Computed values

Calculations on an O atom (bonded to 1 In, 1 Ga and 2 Zn at 1.85 to 2.36 Å) in amorphous-phase InGaZnO4 (pristine, quenched model 4) with LAK on r²SCAN geometries (remark: such values missed their lab check; a learned potential made the glass) yield a ¹⁷O QCC (C_Q) of -3.07 MHz.